Within MACE-MPA-0 (machine-learned potential), Au3Zn (Pm-3m, No. 221) is found to have a lowest Γ-point phonon frequency excluding acoustic modes (imaginary reported as negative) of 58.12 cm-1.
Within r2SCAN, TaPd2 (Immm) (-0.75% biaxial strain in the (100) plane) is found to have a lowest Γ-point phonon frequency excluding acoustic modes (imaginary reported as negative) of 120.7 cm-1.